{"formula": "LaIn", "case": "thin (110)-oriented layer, around 14 angstroms thick, outermost indium swapped out for cadmium", "xc": "DFT-LDA", "calculated E_gap [eV]": 0.00}
{"formula": "Cu5Si", "sg": "No. 8", "case": "neutral vacancy on the copper sublattice (site 1 of 5), 36-site supercell", "xc": "DFT (PBEsol)", "density of electronic states g(E) within roughly 0.4 eV on either side of the Fermi level [states/eV per atom]": 0.308}
{"formula": "Y3GaS6", "sg": "Cmc21", "xc": "r2SCAN meta-GGA", "remark": "doubtful", "average electron effective mass [m_0]": 0.67}
{"formula": "MgSc2Pt2", "sg": "P4/mbm", "xc": "DFT (PBEsol)", "calculated E_gap [eV]": 0.00}
{"formula": "Hf4C3", "sg": "R-3m", "case": "(11-20) surface, 8.2 Å film", "xc": "r2SCAN meta-GGA", "calculated E_gap [eV]": 0.00}
{"formula": "HfIrCoAl", "sg": "No. 119", "xc": "DFT (PBEsol)", "density of electronic states g(E) within roughly 0.4 eV on either side of the Fermi level [states/eV per atom]": 0.441, "spin polarization around the Fermi energy [%]": 25.54, "Voigt–Reuss–Hill shear modulus [GPa]": 81.88, "modulus of elasticity (Hill average) [GPa]": 216.9, "elastic stiffness constant C11 [GPa]": 279.5, "elastic stiffness constant C12 [GPa]": 169.7}
{"formula": "YFe2Ge2", "sg": "I4/mmm", "case": "(100) surface, 7.9 Å film", "xc": "HSE06 hybrid DFT", "remark": "doubtful: it includes the strain energy of another functional's geometry", "surface energy σ [J/m2]": 0.59}
{"formula": "MnAl", "sg": "No. 123", "case": "bismuth at the manganese position, dopant: Bi, 6.25%", "xc": "PBEsol+DMFT", "largest paramagnetic-state d-shell local moment at long times [Bohr magnetons]": 2.637, "largest instantaneous d-shell magnetic moment [Bohr magnetons]": 3.010}
{"formula": "Sc2GeTe", "sg": "R3m", "case": "(11-20) surface, 5.9 Å film", "xc": "DFT (PBEsol)", "density of electronic states g(E) within roughly 0.2 eV on either side of the Fermi level [states/eV per atom]": 0.736}
{"formula": "Ag12In3Au", "sg": "Fmm2", "xc": "SG4", "density of electronic states g(E) within roughly 0.4 eV on either side of the Fermi level [states/eV per atom]": 0.292}
{"formula": "Tl3SeF", "sg": "P21/m", "case": "(010) surface, 6.3 Å film", "xc": "BEEF-vdW", "calculated E_gap [eV]": 1.21}
{"formula": "CdHg3Se4", "sg": "I-42m", "case": "As substituting for Se, 1 in 16", "xc": "r²SCAN+rVV10", "remark": "doubtful: it includes the strain energy of another functional's geometry", "substitutional energy [eV]": 1.42}
{"formula": "CsLiSeO4", "sg": "No. 216", "xc": "MACE-MPA-0 (machine-learned potential)", "average volume per atom [Å³/atom]": 20.2}
{"formula": "Sn2STe", "sg": "No. 26", "case": "(010) surface, 4.6 Å thick layer", "xc": "HSE06 hybrid DFT", "remark": "doubtful: the cells may differ in a second way, such as a distortion that only some of them made, so their differences needn't come from the stated change", "calculated E_gap [eV]": 1.85}
{"formula": "Zr2Ni2Sb", "case": "thin (100)-oriented layer, ~10 Å thick, indexed on the ordered crystal's axes", "xc": "rMS-RPBEl", "density of electronic states g(E) within roughly 0.2 eV on either side of the Fermi level [states/eV per atom]": 0.647}
{"formula": "Ba2LaRuO6", "sg": "No. 148", "case": "lutetium at the barium position, 1 of 6 replaced", "xc": "r2SCAN meta-GGA", "remark": "not the ground state; doubtful", "substitutional energy [eV]": -0.77}